{"compound": "CaLa2H8", "space_group": "Immm", "method": "HSE06", "calculated band gap [eV]": 2.02}